Relaxed structures from a DFT study of the step O-H* + HfCl4 → O-HfCl3* + HCl on amorphous InGaZnO4 with 6.9 OH per nm²

They can include metastable forms, forms that only their symmetry keeps from distorting, and reference structures, such as a clean host or a free molecule. Many lattices were held, and may come from another functional. Learned potentials proposed many of the starting structures, and made any amorphous part.

A slab (3 Cl, 12 Ga, 13 H, 1 Hf, 12 In, 55 O and 12 Zn atoms), relaxed in r2SCAN+rVV10 with the first 49 atoms held:
108
Lattice="10.829 0 0 0.3179 10.7511 0 0 0 24" pbc="T T F"
H 6.159 1.301 4.788
H 9.985 6.903 4.75
O 6.706 1.677 5.482
H 1.831 8.44 5.487
O 10.09 6.826 5.7
O 8.868 9.608 5.8
H 6.772 5.285 5.884
O 2.513 8.651 6.131
H 3.297 10.146 6.311
O 6.423 4.947 6.713
Zn 3.717 7.121 6.652
Zn 6.086 3.032 6.78
O 2.601 5.678 6.766
Zn 0.766 6.134 6.838
Ga 9.493 8.29 6.821
In 7.698 0.346 6.874
O 3.888 10.652 6.912
O 5.386 7.717 7.192
O 0.259 7.92 7.801
O 4.489 2.702 7.864
Ga 4.83 9.322 7.923
O 7.258 2.042 8.019
O 1.716 3.176 7.993
Zn 1.709 9.127 7.986
H 9.552 5.044 8.146
O 6.345 10.305 8.126
In 2.622 1.39 8.152
O 10.501 5.272 8.197
O 8.415 7.617 8.2
In 3.377 4.463 8.328
In 6.727 6.307 8.395
O 9.246 10.389 8.537
O 0.994 0.127 8.631
O 3.435 8.629 8.993
In 5.629 1.426 9.35
O 4.987 5.459 9.332
Ga 10.218 0.599 9.431
O 8.09 4.944 9.369
O 9.913 2.411 9.484
Zn 8.079 2.971 9.499
In 7.68 9.351 9.533
In 0.573 3.853 9.64
In 10.23 7.105 9.588
O 3.678 0.929 9.87
O 2.184 5.177 9.933
Zn 4.381 7.154 10.131
O 6.287 7.765 10.135
O 6.467 2.804 10.714
Zn 2.419 8.977 10.718
O 0.558 8.52 10.628
O 6.583 0.072 10.731
O 1.539 2.368 10.884
Zn 5.664 4.564 11.035
O 10.406 5.539 10.967
Ga 8.677 4.983 11.188
O 8.761 8.322 11.212
O 9.954 0.357 11.28
Ga 2.898 1.195 11.625
O 3.297 7.316 11.651
Ga 7.103 7.547 11.838
Ga 10.275 9.349 11.845
O 8.921 3.32 11.978
In 2.291 5.423 12.031
O 7.18 5.716 11.976
O 3.049 10.104 12.084
In 10.76 2.178 12.227
In 6.523 1.245 12.365
O 4.248 4.602 12.391
O 4.444 1.661 12.651
O 6 8.52 12.946
Zn 4.086 8.596 12.911
O 1.65 1.341 13.225
O 0.959 4.056 13.315
Ga 4.74 3.266 13.531
O 1.292 6.597 13.547
O 10.793 9.638 13.597
O 6.603 2.916 13.769
Ga 8.399 3.347 13.779
O 7.417 0.034 13.852
H 1.834 7.308 13.97
Zn 1.891 10.305 13.955
O 9.735 2.096 14.21
O 8.376 7.906 14.285
Ga 7.031 9.177 14.333
O 2.834 8.647 14.445
Zn 9.214 0.311 14.542
O 9.119 4.879 14.459
Ga 0.243 5.355 14.547
In 1.547 2.561 14.878
Zn 10.313 8.422 15.003
O 3.642 3.216 15.054
Cl 5.99 5.82 15.192
Ga 8.509 6.381 15.317
H 3.143 8.545 15.354
H 3.695 4.019 15.59
O 10.358 6.689 15.729
O 1.418 0.668 15.779
O 6.106 9.031 15.917
O 1.032 4.291 15.969
O 9.954 10.029 16.144
H 0.658 0.43 16.328
H 0.646 4.38 16.845
H 9.302 9.977 16.848
Hf 5.891 7.56 17.047
O 7.817 6.664 17.086
Cl 3.562 7.094 17.282
H 8.482 6.964 17.717
Cl 6.411 8.369 19.208

A slab (3 Cl, 12 Ga, 13 H, 1 Hf, 12 In, 55 O and 12 Zn atoms), relaxed in rev-vdW-DF2 with the first 49 atoms held:
108
Lattice="10.829 0 0 0.3179 10.7511 0 0 0 24" pbc="T T F"
H 6.159 1.301 4.788
H 9.985 6.903 4.75
O 6.706 1.677 5.482
H 1.831 8.44 5.487
O 10.09 6.826 5.7
O 8.868 9.608 5.8
H 6.772 5.285 5.884
O 2.513 8.651 6.131
H 3.297 10.146 6.311
O 6.423 4.947 6.713
Zn 3.717 7.121 6.652
Zn 6.086 3.032 6.78
O 2.601 5.678 6.766
Zn 0.766 6.134 6.838
Ga 9.493 8.29 6.821
In 7.698 0.346 6.874
O 3.888 10.652 6.912
O 5.386 7.717 7.192
O 0.259 7.92 7.801
O 4.489 2.702 7.864
Ga 4.83 9.322 7.923
O 7.258 2.042 8.019
O 1.716 3.176 7.993
Zn 1.709 9.127 7.986
H 9.552 5.044 8.146
O 6.345 10.305 8.126
In 2.622 1.39 8.152
O 10.501 5.272 8.197
O 8.415 7.617 8.2
In 3.377 4.463 8.328
In 6.727 6.307 8.395
O 9.246 10.389 8.537
O 0.994 0.127 8.631
O 3.435 8.629 8.993
In 5.629 1.426 9.35
O 4.987 5.459 9.332
Ga 10.218 0.599 9.431
O 8.09 4.944 9.369
O 9.913 2.411 9.484
Zn 8.079 2.971 9.499
In 7.68 9.351 9.533
In 0.573 3.853 9.64
In 10.23 7.105 9.588
O 3.678 0.929 9.87
O 2.184 5.177 9.933
Zn 4.381 7.154 10.131
O 6.287 7.765 10.135
O 6.467 2.804 10.714
Zn 2.419 8.977 10.718
O 0.552 8.522 10.648
O 6.558 0.058 10.754
O 1.543 2.38 10.931
O 10.414 5.534 10.989
Zn 5.636 4.56 11.074
Ga 8.672 4.977 11.212
O 8.756 8.315 11.242
O 9.942 0.361 11.3
Ga 2.912 1.193 11.655
O 3.298 7.306 11.668
Ga 7.09 7.544 11.861
Ga 10.277 9.347 11.893
O 8.914 3.318 12.043
O 7.166 5.705 12.015
In 2.266 5.414 12.065
O 3.041 10.097 12.108
In 10.764 2.174 12.284
In 6.548 1.25 12.391
O 4.241 4.602 12.455
O 4.457 1.647 12.695
O 5.998 8.501 13.004
Zn 4.081 8.585 12.95
O 1.658 1.337 13.295
O 0.962 4.062 13.394
Ga 4.728 3.252 13.604
O 1.255 6.629 13.584
O 10.783 9.641 13.661
O 6.604 2.907 13.834
O 7.409 0.03 13.913
Ga 8.401 3.363 13.864
H 1.833 7.321 14.022
Zn 1.893 10.299 14.033
O 9.751 2.106 14.295
O 8.378 7.916 14.421
Ga 7.01 9.172 14.413
O 2.834 8.623 14.501
Zn 9.196 0.321 14.622
O 9.117 4.89 14.579
Ga 0.257 5.372 14.639
In 1.534 2.548 14.975
Zn 10.32 8.435 15.106
O 3.659 3.179 15.155
Cl 5.967 5.828 15.35
H 3.165 8.528 15.416
Ga 8.502 6.388 15.467
H 3.725 3.986 15.701
O 1.45 0.644 15.888
O 10.375 6.699 15.858
O 6.063 9.057 16
O 1.077 4.311 16.074
O 10.009 10.077 16.246
H 0.645 0.4 16.394
H 0.638 4.371 16.94
H 9.353 10.019 16.962
O 7.798 6.683 17.245
Hf 5.866 7.609 17.178
Cl 3.53 7.162 17.42
H 8.466 6.992 17.886
Cl 6.409 8.48 19.317

A slab (3 Cl, 12 Ga, 13 H, 1 Hf, 12 In, 55 O and 12 Zn atoms), relaxed in PBEsol with the first 49 atoms held:
108
Lattice="10.829 0 0 0.3179 10.7511 0 0 0 24" pbc="T T F"
H 6.159 1.301 4.788
H 9.985 6.903 4.75
O 6.706 1.677 5.482
H 1.831 8.44 5.487
O 10.09 6.826 5.7
O 8.868 9.608 5.8
H 6.772 5.285 5.884
O 2.513 8.651 6.131
H 3.297 10.146 6.311
O 6.423 4.947 6.713
Zn 3.717 7.121 6.652
Zn 6.086 3.032 6.78
O 2.601 5.678 6.766
Zn 0.766 6.134 6.838
Ga 9.493 8.29 6.821
In 7.698 0.346 6.874
O 3.888 10.652 6.912
O 5.386 7.717 7.192
O 0.259 7.92 7.801
O 4.489 2.702 7.864
Ga 4.83 9.322 7.923
O 7.258 2.042 8.019
O 1.716 3.176 7.993
Zn 1.709 9.127 7.986
H 9.552 5.044 8.146
O 6.345 10.305 8.126
In 2.622 1.39 8.152
O 10.501 5.272 8.197
O 8.415 7.617 8.2
In 3.377 4.463 8.328
In 6.727 6.307 8.395
O 9.246 10.389 8.537
O 0.994 0.127 8.631
O 3.435 8.629 8.993
In 5.629 1.426 9.35
O 4.987 5.459 9.332
Ga 10.218 0.599 9.431
O 8.09 4.944 9.369
O 9.913 2.411 9.484
Zn 8.079 2.971 9.499
In 7.68 9.351 9.533
In 0.573 3.853 9.64
In 10.23 7.105 9.588
O 3.678 0.929 9.87
O 2.184 5.177 9.933
Zn 4.381 7.154 10.131
O 6.287 7.765 10.135
O 6.467 2.804 10.714
Zn 2.419 8.977 10.718
O 0.56 8.52 10.625
O 6.566 0.067 10.734
O 1.538 2.366 10.896
Zn 5.671 4.569 11.049
O 10.408 5.537 10.966
Ga 8.679 4.979 11.188
O 8.759 8.318 11.215
O 9.948 0.358 11.28
Ga 2.904 1.186 11.632
O 3.299 7.31 11.649
Ga 7.099 7.539 11.84
Ga 10.278 9.349 11.84
O 8.921 3.328 12.004
In 2.31 5.401 12.042
O 7.183 5.71 11.987
O 3.061 10.09 12.089
In 10.762 2.179 12.24
In 6.531 1.24 12.372
O 4.273 4.603 12.418
O 4.451 1.647 12.66
Zn 4.091 8.584 12.914
O 6.001 8.478 12.983
O 1.652 1.314 13.231
O 0.962 4.032 13.34
Ga 4.742 3.246 13.546
O 1.351 6.553 13.589
O 10.797 9.612 13.595
O 6.607 2.892 13.794
Ga 8.402 3.342 13.81
O 7.419 0.007 13.855
H 1.896 7.298 13.999
Zn 1.891 10.28 13.975
O 9.733 2.075 14.217
O 8.393 7.885 14.337
O 2.828 8.605 14.44
Ga 7.043 9.15 14.358
Zn 9.217 0.284 14.511
O 9.127 4.841 14.556
Ga 0.276 5.334 14.586
In 1.547 2.523 14.9
Zn 10.318 8.411 15.019
O 3.651 3.175 15.073
Cl 6.017 5.811 15.333
Ga 8.524 6.364 15.385
H 3.151 8.489 15.359
H 3.691 3.992 15.607
O 1.421 0.624 15.795
O 10.39 6.682 15.755
O 1.076 4.262 16.009
O 6.159 9.053 15.965
O 10.047 10.059 16.134
H 0.581 0.368 16.243
H 0.604 4.285 16.858
H 9.405 10.024 16.863
Hf 5.946 7.602 17.121
O 7.865 6.679 17.164
Cl 3.606 7.238 17.343
H 8.546 7.002 17.784
Cl 6.495 8.414 19.267
